First-principles data

| Compound | Symmetry | Case | Functional | Mean atomic volume [A^3/atom] |
|---|---|---|---|---|
| Mg3IrO6 | R-3 | -1% biaxial strain in the (0001) plane | MACE-MPA-0 (machine-learned potential) | 11.1 |
| BeHg3STe3 | R3m | - | PBEsol | 29.1 |